Calculated properties

1. LiSn2I5 [C2], +1% uniaxial strain along [100]: AM05 energy difference ΔE with respect to the unstrained lattice 0.137 meV/atom, uniaxial stress (+ tensile, − compressive) 0.117 GPa
2. ZrOHI [No. 166], in the unit cell of ThOHI: rVV10 (remark: without LO-TO splitting) top zone-centre optical mode 796 cm-1
3. WMoSi4 [No. 65], in the unit cell of MoWGe4: PET-MAD-S 1.6 (machine-learned potential) frequency of the lowest Γ-point optical mode (negative values denote imaginary frequencies) 138.5 cm-1
4. Sc2BaTe4 [No. 66]: MS-B86bl directionally averaged hole effective mass (harmonic mean) 1.117 m_e